Computed values

compound & space group & case & functional & volume [Å^3/atom] \\
\hline
HfGeTi2O8 & P2 & +1.2% biaxial strain in the (001) plane & r²SCAN & 11.9 \\
Ti3ZrO8 & P-4m2 & -1.2% biaxial strain in the (001) plane & GFN1-xTB (tight binding) & 10.9 \\
NiPtCoFe & Pm & -0.75% uniaxial strain along [100] & GGA-PBEsol & 11.9 \\
SnGe7 & P3m1 & +3% biaxial strain in the (0001) plane & GFN1-xTB (tight binding) & 26.2 \\